DFT results

r2SCAN+rVV10 run on YPt2Sn in P63/mmc, (0001) surface finished: γ_surf = 1.69 J/m^2
DFT-r2SCAN run on (110) Hf2TcGa2 surface in P4/mbm, tetragonal finished: γ_surf = 2.30 J/m^2
DFT-r2SCAN run on (111) Ca2Pt4Zn3 surface in Cmce, orthorhombic finished: γ_surf = 1.29 J/m^2
DFT-PBEsol run on (0001) SrCu4As2 surface in R-3m, rhombohedral finished: γ_surf = 1.04 J/m^2
r2SCAN+rVV10 run on (211) L12 NbZn3 surface finished: γ_surf = 2.43 J/m^2
DFT-r2SCAN run on (112) Y4Al4O11 surface in P1, triclinic (remark: may be polar) finished: γ_surf = 1.57 J/m^2
r2SCAN+U run on (001) Ni18MnO20 surface in I4/mmm, tetragonal finished: γ_surf = 1.10 J/m^2
r2SCAN+rVV10 run on Zr24P8H in P2, (20-1) surface finished: γ_surf = 2.13 J/m^2
r2SCAN+rVV10 run on (10-1) Hf2Sb3Te surface in Cm, monoclinic finished: γ_surf = 0.93 J/m^2
r2SCAN+U run on NdCrO3 in Pnma, (100) surface finished: γ_surf = 1.69 J/m^2
DFT-r2SCAN run on (101) W3Cr5 surface in Amm2, orthorhombic finished: γ_surf = 3.25 J/m^2
DFT-r2SCAN run on (221) Ca4ReN4 surface in P-1, triclinic finished: γ_surf = 0.61 J/m^2